crystal  symmetry  case  theory  vacuum work function [eV]
YbNiGa  #62  (001) surface, thickness t = 11.0 Å  SOGGA  2.63
TiTa2Ru4Al  #166  (11-20) surface, thickness t = 10.9 Å  rMS-RPBEl  4.51
Ti2NbRu3  -  (110) surface slab, parent-cubic {110} orientation, thickness of about 9 Å, with replacement of the outermost ruthenium by iridium  rev-vdW-DF2  4.75
La4Zn2O  #139  (001) surface, thickness t = 14.6 Å  GAM  2.17
Mg2Pd3Sn  #164  (10-10) surface, thickness t = 7.8 Å  DFT (PBEsol)  3.88
V2Te3  -  sheet  DFT-LDA  4.88
Zr4C2SbS  P-6m2  (11-20) surface, 6.8 Å film  hybrid DFT (HSE06)  3.55
Mn3Cu4Ge2  #189  (10-10) surface, thickness t = 12.0 Å  DFT (r2SCAN)  4.36
Sc4Au3In  #166  (11-20) surface, thickness t = 4.8 Å  DFT (r2SCAN)  3.88
Sr2InSn  #225  (110) surface, thickness t = 11.3 Å  mBEEF  3.12
IrPtGe2  #11  (010) surface, thickness t = 5.5 Å  DFT (PBEsol)  4.78
PdAl4Si  #141  (110) surface, thickness t = 6.3 Å  hybrid DFT (HSE06)  4.52
NbW  #65  (010) surface, thickness t = 4.5 Å  DFT (PBEsol)  4.64
Mg3WRh4  #139  (100) surface, thickness t = 10.9 Å  hybrid DFT (HSE06)  4.41
CsCuF3  #140  (100) surface, thickness t = 9.7 Å  r2SCAN+SOC  5.75
rutile CrO2  -  (100) surface, thickness t = 4.4 Å  rev-vdW-DF2+U  6.68
Mg3HfAu4  P4/mmm  (110) surface, 11.4 Å film  hybrid DFT (HSE06)  4.09
YAg2In  -  (110) film, about 10 Å thick  DFT (PBEsol)  3.87
CaAuAs  #187  (11-20) surface, thickness t = 15.2 Å  hybrid DFT (HSE06)  3.88
NbCo  P63/mmc  (10-10) surface, 4.3 Å film  BEEF-vdW  4.39
Nb2Mo  #139  (001) surface, thickness t = 14.6 Å  r2SCAN+rVV10  3.92
CoPdSi  #129  (100) surface, thickness t = 7.0 Å  BEEF-vdW  4.96
La2Co2Ge2N  #12  (010) surface, thickness t = 3.9 Å  DFT-LDA  3.75
Hf4SnSe9Te  #8  nanosheet, layer number N = 1  rVV10  5.51